DFT results

[r2SCAN] LaSc4S6 (space group Cmcm): heat of formation = -2.25 eV/atom